DFT results

| compound | case | functional | TS distance between the H and N atoms that become bonded [Å] | TS distance between the Hf and S atoms that become bonded [Å] | TS bond length of the S–H bond that is cleaved [Å] | TS bond length of the Hf–N bond that is cleaved [Å] | νi(TS), lower bound [cm⁻¹] |
|---|---|---|---|---|---|---|---|
| hydroxylated α-cristobalite SiO2(101) with 4.9 single silanols per nm² | reaction O-Hf(NEt2)3* + H2S → O-Hf(NEt2)2(SH)* + HNEt2 (co-reactant's ligand exchange; following O-H* + Hf(NEt2)4 → O-Hf(NEt2)3* + HNEt2; the grafted Hf is bonded to one O and one OH of the surface), in-plane supercell area 1.63 nm² | r2SCAN+rVV10 | 1.32 | 3.91 | 1.63 | 2.15 | 703 |